Calculated properties

When SrPtSi$_{3}$ (strontium platinum silicide) (No. 107) is calculated with LAK, the average volume per atom is 19 Å³ per atom.